Simulation summary

RuPdAs in F-43m, neutral Pd vacancy, 48-atom cell
functional: HSE03
N(E) within ~0.4 eV of EF: 0.442 states/eV per atom

SbSc2Te in P4/mmm
functional: DFT-HSE06
calculated Eg: 0.0 eV

Ba3In4Sr2 in P-3m1
functional: WC
calculated Eg: 0.0 eV

Cu2LaO4Y (11-20) in P-3m1, 5.5 Å film
functional: DFT-PBEsol
ionisation energy: 3.5 eV